strontium lanthanum gallate(100) in I4mm, 3.8 Å thick film / DFT-HSE06 / average nearest-neighbor distance 2.102 Å / film thickness measured between the outermost atomic centers 2.681 Å / shortest interatomic contact 1.938 Å